Simulation summary

Crystal	Case	Theory	Remark	Quadrupole coupling C_Q of ⁶⁷Zn [MHz]
gallium zinc oxide (amorphous, 1 Ga per 5 Zn)	Zn atom (bonded to 4 O at 1.92 to 2.08 Å) (the higher in coupling of 2 such), quenched, defect-free, sample ID 4	HSE06 on r²SCAN geometries	such values missed their lab check; a learned potential made the glass	26.0